DFT results

compound	case	method	remark	static-lattice sublimation energy [kJ/mol]	sublimation enthalpy at 298 K from the static energy with a −2RT correction [kJ/mol]	ΔE (crystal → unrelaxed gas-phase molecules) [kJ/mol]	energy change on relaxing an isolated molecule from its crystal geometry [kJ/mol]
solid Ca(C11H14F6NO3)2 (C11H14F6NO3 has SMILES CCOCCOCCN=C(C=C([O-])C(F)(F)F)C(F)(F)F)	P21 molecular solid, Z(prim) = 4, packing assumed isostructural with the Ba analogue (hypothetical)	rev-vdW-DF2	this method missed its lab check on differences between like compounds; this functional's sublimation energies depend on the pseudopotentials	138.3	133.4	189.3	-51.0